Calculations on Ba2CdGeO5 in Pmm2 with r2SCAN meta-GGA yield a longest distance from O to its first shell of neighbours of 2.207 Å.

With DFT (PBEsol), we obtain for K2O4W in C2/m (6 GPa) a longest distance from O to its first shell of neighbours of 1.801 Å and a change in volume of -14.34 %.

With DFT (PBEsol), we obtain for ordered Sn0.5Si0.5O2 in Cmmm (-2% (001) biaxial strain) a longest distance from O to its first shell of neighbours of 2.244 Å and a strain normal to the (001) plane of 1.441 %.

Calculations on BaO6SrTi2 in Amm2 (+2.4% (001) biaxial strain) with DFT (PBEsol) yield a longest distance from O to its first shell of neighbours of 2.103 Å and a strain normal to the (001) plane of -1.228 %.

With DFT (PBEsol), we obtain for Ba2LaNbO6 in C2/m (-1% (001) biaxial strain) a longest distance from O to its first shell of neighbours of 1.997 Å and a strain normal to the (001) plane of 1.043 %.

With DFT (PBEsol), we obtain for ordered Ge0.5Si0.5O2 in Cmmm ([001] axis strained uniaxially by -2%) a longest distance from O to its first shell of neighbours of 1.940 Å and a mean transverse strain of 0.666 %.

With r2SCAN meta-GGA, we obtain for BaO6SrZr2 in Pmm2 (+0.75% (001) biaxial strain) a longest distance from O to its first shell of neighbours of 2.132 Å and a strain normal to the (001) plane of -0.416 %.

With DFT-LDA, we obtain for AlCu2InO4 in C2/m ([010] axis strained uniaxially by -1.6%) a longest distance from O to its first shell of neighbours of 2.169 Å and a mean transverse strain of 0.349 %.

With DFT (PBEsol), we obtain for GeO6Si2 in C222 (+3% (001) biaxial strain) (remark: doubtful) a longest distance from O to its first shell of neighbours of 1.738 Å.

With r²SCAN+rVV10, we obtain for TlBiMo2O6 in Pmm2 (+3% biaxial strain in the (100) plane) a longest distance from O to its first shell of neighbours of 2.257 Å and a strain normal to the (100) plane of -2.512 %.

With DFT (PBE), we obtain for MgO3Zn2 in Cmc2_1 a longest distance from O to its first shell of neighbours of 2.018 Å.

With DFT (PBEsol), we obtain for GeSi3O8 in C2 (-2.25% biaxial strain in the (001) plane) a longest distance from O to its first shell of neighbours of 1.743 Å.

Calculations on O5Ta2 in Cmmm (5 GPa) with DFT (PBEsol) yield a longest distance from O to its first shell of neighbours of 2.180 Å and a change in volume of -2.063 %.

With DFT (PBEsol), we obtain for KLaO6Ti2 in Amm2 (+2% (001) biaxial strain) a longest distance from O to its first shell of neighbours of 2.047 Å and a strain normal to the (001) plane of -1.249 %.

With DFT (PBE), we obtain for AlGaO3 in Cm (+2% (100) biaxial strain) a longest distance from O to its first shell of neighbours of 2.153 Å and a strain normal to the (100) plane of -2.199 %.

With DFT (PBEsol), we obtain for Na2O3Si in Cmc2_1 (+2% (010) biaxial strain) a longest distance from O to its first shell of neighbours of 1.697 Å and a strain normal to the (010) plane of -1.639 %.

With DFT (PBEsol), we obtain for CaO6Ru2Sr in Imm2 ([100] axis strained uniaxially by +2%) a longest distance from O to its first shell of neighbours of 1.989 Å and a mean transverse strain of -0.597 %.

Calculations on Zr3N2O3 in Cmc21 (+1% biaxial strain in the (100) plane) with DFT (PBEsol) yield a longest distance from O to its first shell of neighbours of 2.351 Å and a strain normal to the (100) plane of -0.934 %.

With DFT (PBE), we obtain for ferroelectric orthorhombic O2Zr a longest distance from O to its first shell of neighbours of 2.298 Å.

With r2SCAN meta-GGA, we obtain for β-CK2O3 ([010] axis strained uniaxially by +1.5%) a longest distance from O to its first shell of neighbours of 1.298 Å and a mean transverse strain of -0.564 %.

Calculations on O8Ru3Ti in C2/m ([001] axis strained uniaxially by -3%) with r2SCAN meta-GGA yield a longest distance from O to its first shell of neighbours of 2.008 Å and a mean transverse strain of 1.208 %.

With DFT-LDA, we obtain for Ge4N4OS in Cm ([010] axis strained uniaxially by +2%) a longest distance from O to its first shell of neighbours of 1.765 Å and a mean transverse strain of -0.411 %.

With DFT (PBE), we obtain for ordered Hf0.5Ti0.5O2 in Pc (-0.5% (001) biaxial strain) a longest distance from O to its first shell of neighbours of 2.180 Å and a strain normal to the (001) plane of 0.492 %.

With r2SCAN meta-GGA, we obtain for O5SnW in Pmc2_1 ([001] axis strained uniaxially by +2%) a longest distance from O to its first shell of neighbours of 1.975 Å and a mean transverse strain of -0.199 %.

Calculations on Nb2O5 in P2_1/m ([100] axis strained uniaxially by -1.2%) with PBE+D3(BJ) yield a longest distance from O to its first shell of neighbours of 2.197 Å and a mean transverse strain of 0.338 %.

Calculations on novgorodovaite (CaCH2O3Cl) (+2% (001) biaxial strain) with DFT (PBEsol) yield a longest distance from O to its first shell of neighbours of 1.267 Å and a strain normal to the (001) plane of -1.448 %.

Calculations on BaO6PbZr2 in Amm2 (-1% (100) biaxial strain) with DFT (PBEsol) yield a longest distance from O to its first shell of neighbours of 2.367 Å and a strain normal to the (100) plane of 0.598 %.

Calculations on LuO8ScTa2 in P2 (-0.8% (001) biaxial strain) with DFT (PBE) yield a longest distance from O to its first shell of neighbours of 2.259 Å and a strain normal to the (001) plane of 0.654 %.

With DFT (PBEsol), we obtain for InO3Sc in C2/m (2.5 GPa) a longest distance from O to its first shell of neighbours of 2.418 Å and a change in volume of -1.565 %.

Calculations on alpha-CdO4S in Pmn2_1 ([001] axis strained uniaxially by -3%) with DFT (PBE) yield a longest distance from O to its first shell of neighbours of 1.502 Å and a mean transverse strain of 0.642 %.

Calculations on Ba3O9Ti2Zr in Cmmm ([100] axis strained uniaxially by -1.6%) with DFT (PBE) yield a longest distance from O to its first shell of neighbours of 2.114 Å and a mean transverse strain of 0.381 %.

With DFT (PBEsol), we obtain for Ge2O8SiSn in P-1 (+2% (001) biaxial strain) a longest distance from O to its first shell of neighbours of 2.091 Å and a strain normal to the (001) plane of -1.305 %.